Simulation summary

- vdW heterojunction of 1L MgCl₂ on 1L PtSe₂ with antiparallel AbC-AcB stacking order, sites lettered from the bottom, anions in capitals, strained to a common lattice: optB86b-vdW (remark: not checked against measurements) calculated band gap 1.30 eV
- decomposition of surface-bound AlI₃ to surface-bound AlI₂ and I on Al-terminated Al₃Ti(110) bearing an I precoverage of 6.4 per nm², 1.4 nm² cell: RPBE//rev-vdW-DF2 (remark: the layer rearranges into a higher form than its reference, and a lower one may exist; an adsorbed state may be short-lived; it may split as it lands; the layer has a lower arrangement that the search missed; the surface itself rearranges; only an estimate, as no saddle converged; the reactant is unbound in this method, so this means little) activation barrier from the adsorbed reactant 0.66 eV
- amorphous indium gallium zinc oxide with an atomic ratio of In:Ga:Zn = 2:3:1, O atom (bonded to 1 In, 1 Ga and 2 Zn; 2.75 Å from the defect) at interstitial H (charge -1; as a hydroxyl; nearest metals Zn at 2.3 Å, Zn at 2.4 Å, Ga at 2.5 Å, Ga at 2.6 Å and Zn at 2.7 Å): DFT-r2SCAN (remark: not checked against measurements; a learned potential made the glass; metals trap two of the electrons, and in HSE06 such forms are almost never as stable as charge +1; without the cell's charged background, about 0.2 eV higher per unit of positive charge; with the core hole its sign may differ) initial-state O 1s binding-energy shift (relative to its element's mean in the defect-free film) 0.19 eV, initial-state O 1s binding-energy shift (relative to the same atom without the defect) -0.10 eV
- F on O's site in amorphous In-Ga-Zn oxide (In:Ga:Zn = 5:1:6), at an O site originally bonded to Zn at 2.02 Å, In at 2.14 Å, Zn at 2.24 Å, In at 2.36 Å: HSE06 (relaxed in HSE06) (remark: a learned potential made the glass; not checked against measurements; one site in one model) Fermi level, counted upwards from the conduction band minimum, at which the ion takes two electrons and parts into a neutral O vacancy and a distant ion (charge +1) 0.64 eV